Computed values

At the r2SCAN level, Rb2HfCl4Br2 (C2/m) shows a theoretical band gap of 4.1 eV.
According to LDA, SrRu2S6 (P-31m) has a theoretical band gap of 0.0 eV.
At the N12-SX level, C5H4N2O3Se2 (P-1) (in the C5H4N2O3S2 lattice) shows a theoretical band gap of 2.8 eV.
According to HSE06, ordered Mg1.5Zn0.5PbS2Se (P1) (in the Mg3ZnCd2S4Se2 lattice) has a theoretical band gap of 2.7 eV.
According to MS2, TaCu2 (Fd-3m) has a theoretical band gap of 0.0 eV.
At the r2SCAN level, Nb2MoGe2 (P4/mbm) shows a theoretical band gap of 0.0 eV.
At the HSE06 level, Cu2GeTe3 (Immm) shows a theoretical band gap of 0.0 eV.
According to HSE06, InB2NAs2 (P3m1) has a theoretical band gap of 0.0 eV.
At the HISS level, Lu3Sc3Al2N (Fmm2) shows a theoretical band gap of 0.0 eV.
According to PBEsol, ordered MgSi0.25Ge0.75P0.5As1.5 (P1) has a theoretical band gap of 1.1 eV.
At the LAK level, NaGaCr2O8 (C2/m) ((100) biaxial strain, ε∥ = +3.6%, ε⊥ = 0) shows a theoretical band gap of 2.6 eV.
According to BEEF-vdW, Pt2Co5Ni3 (P3m1) (P = 20 GPa) has a theoretical band gap of 0.0 eV.
At the optB88-vdW level, TiPtS2Se2 (P-3m1) ((11-20) biaxial strain, ε∥ = -2.25%, ε⊥ = 0) shows a theoretical band gap of 0.0 eV.
According to r2SCAN, LuYTl6 (P4/mmm) has a theoretical band gap of 0.0 eV.
According to PBEsol, EuCo4As3 (P4/mmm) has a theoretical band gap of 0.0 eV.
According to HSE06, CdHg3Zn3Te7 (R3m) (+1.2% biaxial strain in the (0001) plane) has a theoretical band gap of 0.7 eV.